First-principles data

[transition-state theory on HSE06-D3(BJ)//r2SCAN+rVV10] methylated amorphous SiO2 (a model of SiOCH), with 2.8 Si-CH3 and 1.4 OH per nm², reaction MoOF4 → MoOF3* + F* (opening one of the surface's Si-O bonds), 1.45 nm² cell, gas at 10 Pa (remark: r2SCAN+rVV10 missed its lab check on sticking probabilities; a higher saddle may lie on the way; one patch of a glass that a learned potential made; the product can fall back, so it assumes a further step that takes 1 s; the slab may have a lower form; with estimated vibrations): log10(r_net / s⁻¹) per site at 150 °C, competing reactions neglected = -12.8, log10(r_net / s⁻¹) per site at 250 °C, competing reactions neglected = -13.0, log10(r_net / s⁻¹) per site at 350 °C, competing reactions neglected = -13.1, log10(r_net / s⁻¹) per site at 450 °C, competing reactions neglected = -13.2
[transition-state theory on r2SCAN+rVV10] clean W(110) surface, reaction MoCl5 → MoCl4* + Cl* at a full inhibitor layer of hexanethiol (bound by HexSH → C6H13S* + ½ H2; 6.1 per nm²), cell footprint 1.48 nm², gas pressure set to 10 Pa (remark: not checked against measurements; each molecule is taken to wait as the bound ion; from a constrained structure, not a true saddle; the adsorbed precursor is ionized, so this holds only at about one per cell; the final products' energy is unknown; the inhibitors move aside, over an unknown barrier; the top may be a constrained point on the way into the layer; with estimated vibrations): log10(r_net / s⁻¹) per site at 250 °C, competing reactions neglected = -22.6, log10(r_net / s⁻¹) per site at 400 °C, competing reactions neglected = -17.7, log10(r_net / s⁻¹) per site at 550 °C, competing reactions neglected = -14.6
[transition-state theory on r2SCAN+rVV10] clean Ir(111) surface, reaction BuSH → C4H9S* + H* (by C-H scission; BuSH = butanethiol), cell footprint 1.02 nm², gas pressure set to 10 Pa (remark: this method missed its lab check on sticking probabilities; assumes that the H is carried off; with estimated vibrations): log10(r_net / s⁻¹) per site at 150 °C, competing reactions neglected = 4.4, log10(r_net / s⁻¹) per site at 250 °C, competing reactions neglected = 4.4, log10(r_net / s⁻¹) per site at 350 °C, competing reactions neglected = 4.3, log10(r_net / s⁻¹) per site at 450 °C, competing reactions neglected = 4.3
[transition-state theory on rev-vdW-DF2//r2SCAN+rVV10] non-crystalline Al₂O₃ with 7.2 surface OH groups per square nanometer, reaction Mo(CO)6 → Mo(CO)5* + CO at a full inhibitor layer of methanesulfonic acid (bound by MeSO3H + OH* → CH3SO3* + H2O; 3.6 per nm²), cell footprint 1.11 nm², gas pressure set to 10 Pa (remark: not checked against measurements; an unconfirmed saddle; one patch of a glass that a learned potential made; the slab has a lower form; with estimated vibrations): log10(r_net / s⁻¹) per site at 150 °C, competing reactions neglected = -29.4, log10(r_net / s⁻¹) per site at 250 °C, competing reactions neglected = -23.6, log10(r_net / s⁻¹) per site at 350 °C, competing reactions neglected = -19.7
[transition-state theory on rev-vdW-DF2//r2SCAN+rVV10] bare Ru(0001), reaction [C2H2N3]H* + HfCp(NMe2)3 → [C2H2N3]Hf(C5H5)(NMe2)2* + HNMe2 (HfCp(NMe2)3 = (cyclopentadienyl)tris(dimethylamido)hafnium) at a full inhibitor layer of 1,2,4-triazole (bound by triazole → C2H3N3*; 3.8 per nm²), less one molecule per cell,, 1.57 nm² cell, gas at 10 Pa (remark: not checked against measurements; an unconfirmed saddle; the separated products may be too high; with estimated vibrations): log10(r_net / s⁻¹) per site at 150 °C, competing reactions neglected = 1.3, log10(r_net / s⁻¹) per site at 250 °C, competing reactions neglected = -0.3, log10(r_net / s⁻¹) per site at 350 °C, competing reactions neglected = -1.3
[transition-state theory on rev-vdW-DF2//r2SCAN+rVV10] bare TiN(100), reaction RuO4 → RuO3* + O* at a full inhibitor layer of bis(dimethylamino)dimethylsilane (bound by SiMe2(NMe2)2 → SiC4H12N* + C2H6N*; 1.1 per nm²), less one molecule per cell,, 1.78 nm² cell, gas at 10 Pa (remark: not checked against measurements; from a constrained structure, not a true saddle; its electronic state is in doubt; other bonds change too; with estimated vibrations): log10(r_net / s⁻¹) per site at 150 °C, competing reactions neglected = 4.3, log10(r_net / s⁻¹) per site at 250 °C, competing reactions neglected = 4.3, log10(r_net / s⁻¹) per site at 350 °C, competing reactions neglected = 4.2
[transition-state theory on r2SCAN+rVV10] non-crystalline HfO₂ with 6.7 surface OH groups per square nanometer, reaction [C2H3O2]* + HfCp2Me2 → Me* + [C2H3O2]Hf(C5H5)2Me* (HfCp2Me2 = bis(cyclopentadienyl)dimethylhafnium) at a full inhibitor layer of acetic acid (bound by AcOH + OH* → C2H3O2* + H2O; 6.7 per nm²), less one molecule per cell,, cell footprint 1.19 nm², gas pressure set to 10 Pa (remark: not checked against measurements; an unconfirmed saddle; one patch of a glass that a learned potential made; the product can fall back, so it assumes a further step that takes 1 s; with estimated vibrations): log10(r_net / s⁻¹) per site at 150 °C, competing reactions neglected = -22.5, log10(r_net / s⁻¹) per site at 250 °C, competing reactions neglected = -21.1, log10(r_net / s⁻¹) per site at 350 °C, competing reactions neglected = -20.2
[transition-state theory on optB88-vdW//r2SCAN+rVV10] amorphous Si₃N₄ with surface densities of 4.3 NH₂ and 4.3 NH per nm², reaction Ru(tmm)(CO)3 → Ru(tmm)(CO)2* + CO (Ru(tmm)(CO)3 = tricarbonyl(trimethylenemethane)ruthenium) at a full inhibitor layer of CF3COOH (bound by CF3COOH + NH2* → C2O2F3* + NH3; 3.4 per nm²), cell footprint 1.16 nm², gas pressure set to 10 Pa (remark: not checked against measurements; its edge-sharing tetrahedra may be unusually reactive; one patch of a glass that a learned potential made; the slab has a lower form; with estimated vibrations): log10(r_net / s⁻¹) per site at 150 °C, competing reactions neglected = -18.3, log10(r_net / s⁻¹) per site at 250 °C, competing reactions neglected = -14.8, log10(r_net / s⁻¹) per site at 350 °C, competing reactions neglected = -12.5
[transition-state theory on optB88-vdW//r2SCAN+rVV10] clean Mo(110) surface, reaction C3H7Si* → C3H7* + Si* at a full inhibitor layer of trichloro(propyl)silane (bound by Si(nPr)Cl3 → SiC3H7* + 3 Cl*; 2.0 per nm²), supercell area of 1.54 nm² (remark: r2SCAN+rVV10 missed its lab check on layers' densities and losses; other bonds change too; the product can fall back, so it assumes a further step that takes 1 s; the products may lie far above their lowest places): log10(r_net / s⁻¹) per site at 150 °C, competing reactions neglected = -16.1, log10(r_net / s⁻¹) per site at 250 °C, competing reactions neglected = -13.0, log10(r_net / s⁻¹) per site at 350 °C, competing reactions neglected = -10.9, log10(r_net / s⁻¹) per site at 450 °C, competing reactions neglected = -9.4
[transition-state theory on HSE06-D3(BJ)//r2SCAN+rVV10] Si(100)-(2×1), with one H on each dimer atom, reaction Si-H* + Hf(NMe2)4 → Si-Hf(NMe2)3* + HNMe2 (Hf(NMe2)4 = tetrakis(dimethylamido)hafnium) at a full inhibitor layer of butylphosphonic acid (bound by BuPO3H2 + H* → PC4H10O3* + H2; 5.1 per nm²), less one molecule per cell,, 1.18 nm² cell, gas at 10 Pa (remark: not checked against measurements; a structure isn't fully relaxed; a surface atom is drawn up, over an unknown barrier; from a constrained structure, not a true saddle; its electronic state is in doubt; other bonds change too; the final products' energy is unknown; with estimated vibrations): log10(r_net / s⁻¹) per site at 150 °C, competing reactions neglected = -88.6, log10(r_net / s⁻¹) per site at 250 °C, competing reactions neglected = -72.8, log10(r_net / s⁻¹) per site at 350 °C, competing reactions neglected = -62.1
[transition-state theory on rev-vdW-DF2//r2SCAN+rVV10] Cu₂O(100) with bridging OH at an areal density of 5.6/nm², standing in for copper's native oxide, reaction O-H* + HfI4 → O-HfI3* + HI, cell footprint 1.43 nm², gas pressure set to 10 Pa (remark: this method missed its lab check on sticking probabilities; includes a rearrangement of the surface; with estimated vibrations): log10(r_net / s⁻¹) per site at 150 °C, competing reactions neglected = 0.3, log10(r_net / s⁻¹) per site at 250 °C, competing reactions neglected = 2.4, log10(r_net / s⁻¹) per site at 350 °C, competing reactions neglected = 2.2, log10(r_net / s⁻¹) per site at 450 °C, competing reactions neglected = 1.7
[transition-state theory on optB88-vdW//r2SCAN+rVV10] bare tetragonal W2N(001), of the β-Mo2N type, reaction H2 → H* + H* (with one H going to the surface's N), 1.46 nm² cell, gas at 10 Pa (remark: r2SCAN+rVV10 missed its lab check on barriers; its electronic state is in doubt; the adsorbed molecule has a nearly broken bond; the product can fall back, so it assumes a further step that takes 1 s; the slab has a lower form; with estimated vibrations): log10(r_net / s⁻¹) per site at 150 °C, competing reactions neglected = -8.0, log10(r_net / s⁻¹) per site at 250 °C, competing reactions neglected = -8.5, log10(r_net / s⁻¹) per site at 350 °C, competing reactions neglected = -8.8, log10(r_net / s⁻¹) per site at 450 °C, competing reactions neglected = -9.0
[transition-state theory on r2SCAN+rVV10] clean Cu(111) surface, reaction Ru(tmm)(CO)3 → Ru(tmm)(CO)2* + CO* (Ru(tmm)(CO)3 = tricarbonyl(trimethylenemethane)ruthenium) at a full inhibitor layer of butanethiol (bound by BuSH → C4H9S* + ½ H2; 6.1 per nm²), cell footprint 1.48 nm², gas pressure set to 10 Pa (remark: not checked against measurements; a structure isn't fully relaxed; a surface atom is drawn up, over an unknown barrier; from a constrained structure, not a true saddle; the final products' energy is unknown; the inhibitors move aside, over an unknown barrier; with estimated vibrations): log10(r_net / s⁻¹) per site at 150 °C, competing reactions neglected = -48.2, log10(r_net / s⁻¹) per site at 250 °C, competing reactions neglected = -39.1, log10(r_net / s⁻¹) per site at 350 °C, competing reactions neglected = -32.9
[transition-state theory on HSE06-D3(BJ)//r2SCAN+rVV10] OH-terminated wz-CoO(0001), 5.7 bridge-bonded OH per nm², a model for cobalt's native oxide, reaction Ru(tmm)(CO)3 → Ru(tmm)(CO)2* + CO (Ru(tmm)(CO)3 = tricarbonyl(trimethylenemethane)ruthenium), cell footprint 1.40 nm², gas pressure set to 10 Pa (remark: r2SCAN+rVV10 missed its lab check on sticking probabilities; a lower path may exist): log10(r_net / s⁻¹) per site at 150 °C, competing reactions neglected = -15.3, log10(r_net / s⁻¹) per site at 250 °C, competing reactions neglected = -12.5, log10(r_net / s⁻¹) per site at 350 °C, competing reactions neglected = -10.6, log10(r_net / s⁻¹) per site at 450 °C, competing reactions neglected = -9.2